Simulation summary

[HSE06 on r²SCAN geometries] low-density amorphous InGaZnO₄ (4.75 g/cm³), O atom (of a hydroxyl; neighbours Zn at 2.12 Å (which has 4 O), Zn at 2.13 Å (4 O), In at 2.21 Å (6 O); H at 0.996 Å; 1.0 Å from the defect) at interstitial H (charge +1; as a hydroxyl; nearest metals Zn at 2.5 Å, In at 2.6 Å, Zn at 2.6 Å, In at 2.8 Å and In at 3.0 Å) (remark: such values missed their lab check; a learned potential made the glass): NQCC C_Q for ¹⁷O = -4.49 MHz, ηQ = 0.68